Computed values

V3Ru2 (No. 123) (+2% (110) biaxial strain) was studied in WC, where its N(E) within ~0.2 eV of EF equals 1.219 states/eV per atom.
La3Zn4Si2 (No. 189) was studied in HSEsol+SOC, where its N(E) within ~0.2 eV of EF equals 0.424 states/eV per atom.
Within SCAN, TaW2Pb (No. 40) is found to have a N(E) within ~0.2 eV of EF of 0.466 states/eV per atom.
TaPd6Zn (No. 123) (under 9 GPa pressure) was studied in r2SCAN+SOC (remark: doubtful), where its N(E) within ~0.2 eV of EF equals 0.354 states/eV per atom.
Cr2GaC MAX phase was studied in WC, where its N(E) within ~0.2 eV of EF equals 0.849 states/eV per atom.
MnIr2Ge (No. 225) was studied in HSE06, where its N(E) within ~0.2 eV of EF equals 0.238 states/eV per atom, its spin polarization near EF equals 94.90 % and its largest single-site spin moment (m_max) equals 4.086 μ_B.
Within LDA, Mn4PdPtNi4 (No. 83) is found to have a N(E) within ~0.2 eV of EF of 0.836 states/eV per atom, a spin polarization near EF of 26.65 %, a largest single-site spin moment (m_max) of 3.191 μ_B, an E_MAE (easy axis > 0) of 0.062 meV per atom, a magnetocrystalline anisotropy energy density (positive for an easy axis) of 0.833 MJ/m³ and an orbital moment m_orb of the most strongly magnetic element of 0.029 μ_B.
Within HSE06, W3S2 (No. 139) is found to have a N(E) within ~0.2 eV of EF of 0.714 states/eV per atom.
TiRh2Al5 (No. 8) (+0.8% [001] uniaxial strain) was studied in LDA, where its N(E) within ~0.2 eV of EF equals 0.539 states/eV per atom.
NbRh (No. 51) was studied in TPSS, where its N(E) within ~0.2 eV of EF equals 1.017 states/eV per atom and its Fermi velocity averaged over the Fermi surface equals 4.108 10⁵ m/s.
Within PBEsol, hexagonal PdTe (shear strain of +2.25% between the [1-100] and [0001] directions) is found to have a N(E) within ~0.2 eV of EF of 0.475 states/eV per atom, a Fermi velocity averaged over the Fermi surface of 5.982 10⁵ m/s, an E_strain of 0.523 meV per atom and a tangential stress of 0.458 GPa.
Within LDA, CdZr3Se (No. 63) is found to have a N(E) within ~0.2 eV of EF of 0.790 states/eV per atom.
Within PBEsol, PdO2F (No. 20) (at the lattice parameters of NiO2F) is found to have a N(E) within ~0.2 eV of EF of 0.384 states/eV per atom, a GH of 44.18 GPa, a polycrystalline Young's modulus (Hill) of 125.1 GPa, a polycrystalline Poisson's ratio ν (Hill average) of 0.415, a polycrystalline longitudinal sound velocity of 6.607 km s⁻¹ and an aggregate shear-wave velocity VS of 2.515 km s⁻¹.
Fe2GaC (P63/mmc) was studied in PBEsol (remark: not the ground state), where its N(E) within ~0.2 eV of EF equals 0.759 states/eV per atom, its spin polarization near EF equals -37.55 %, its GH equals 66.50 GPa, its polycrystalline Young's modulus (Hill) equals 180.0 GPa, its elastic stiffness constant C11 equals 283.8 GPa and its elastic stiffness constant C12 equals 160.0 GPa.
Pt5TiGe3 (No. 38) (at the lattice parameters of Pt5NiGe3) was studied in vdW-DF2, where its N(E) within ~0.2 eV of EF equals 0.587 states/eV per atom.
Nb4Li3 (No. 191) was studied in WC, where its N(E) within ~0.2 eV of EF equals 1.067 states/eV per atom.